Computed values

With r²SCAN ΔSCF on r²SCAN+rVV10 geometries, we obtain for a surface Zn atom (bonded to 3 O, and to Cl of the adsorbate; 1.1 Å below the adsorbate-free surface's top heavy atom; one of 3 alike) beside reacted SiMe3Cl (split into C3H9FSi (with F from the slab, with no bond to the surface) and Cl (on Zn)) on fluorinated wurtzite ZnO(0001), with 5.6 bridging F per nm² (coverage 0.92 per nm²) (remark: its lab check passed, but had no case like this; the slab has an unscreened polarization field; the slab's own field lowers the top's lines by roughly 0.2 eV against the substrate's; its calibration, in a metal, may not carry over; other products may be lower) a Zn 2p3/2 binding energy (referenced to the vacuum level of the adsorbate-free surface, calibrated to one measured line) of 1027.30 eV.